Computed values

Cu3SiO4 (space group I-42m) by spin-polarised G0W0 from HSE06 => energy of the lowest unoccupied d state relative to the CBM (G0W0 on HSE06) 0.00 eV